Simulation summary

At the r2SCAN+rVV10 level, tetragonal Y4GaS3 (I4/mmm, #139) shows a surface energy for the energetically favored orientation and termination of 0.92 J/m^2 and a work function Φ for the most stable facet and termination of 3.10 eV.
According to r2SCAN meta-GGA, CsBa3Ir6O19 (R3) has a V/N of 14.7 Å3/atom.
At the r2SCAN meta-GGA level, KNaGaAlF6 (R3m) shows a magnetization M of 0.00 Bohr magnetons per atom.
According to r2SCAN meta-GGA, LaYZr2S6 (P21/m) has a magnetization M of 0.00 Bohr magnetons per atom.
According to r2SCAN meta-GGA, tetragonal calcia (I4/m, #87) has an incompressibility of 85 GPa. Experiment gives CaO (halite, Fm-3m) a bulk modulus of 111 GPa (static compression).
At the r2SCAN+rVV10 level, orthorhombic CuBe2P2N5 (Cmc2_1, #36) shows a heat of formation of -0.81 eV per atom.
At the r2SCAN+rVV10 level, monoclinic aluminium metaborate (P2_1/c, #14) shows a heat of formation of -2.74 eV per atom.
At the r2SCAN0 level, triclinic Sr16Zr7TeO32 (P1, #1) shows a mass per unit volume of 5.19 g cm⁻³ and an E_compound − E_competing phases of 64 meV per atom.
At the r2SCAN meta-GGA level, tetragonal Pt2ZnAl2Si (I-42d, #122) shows a G-modulus of 29 GPa and a modulus of elasticity of 81 GPa.
At the rev-vdW-DF2 level, hexagonal GeAs2Te4 (P6_3mc, #186) shows a heat of formation of 0.00 eV per atom.
According to r2SCAN+rVV10, rhombohedral BaLaTe2 (R-3m, #166) has a heat of formation of -1.95 eV per atom.
At the r2SCAN meta-GGA level, an orthorhombic LaNiIr(001) slab (Imma, #74) (treated as non-magnetic) shows a work function of 3.07 eV.